[HSE06 hybrid DFT] monoclinic hafnium oxide (P2_1/c), Cu–Zr complex (Cu_i–Zr_Hf), in its lowest form at each charge (remark: not checked against measurements): relaxation volume of the defect with charge -1, electron chemical potential at the VBM = 11.2 Å³, relaxation volume for q = -1, E_F at the CBM = 11.2 Å³, biaxial strain coefficient of the formation energy ((001) plane, tensile strain positive) in charge state -1, Fermi energy at the valence-band maximum = -222 meV/%, strain derivative of the defect formation energy under uniaxial tension along [100], charge state -1, Fermi level at the VBM = -138 meV/%